First-principles data

[DFT (r2SCAN)] a-InGaZnO4 obtained at a quenching rate of 270 K ps⁻¹, O atom (bonded to 1 In, 2 Ga and 1 Zn at 1.81 to 2.35 Å), defect-free quenched configuration #7 (remark: such values missed their lab check; a learned potential made the glass): quadrupole coupling C_Q of ¹⁷O = 2.28 MHz, field-gradient asymmetry η = 0.84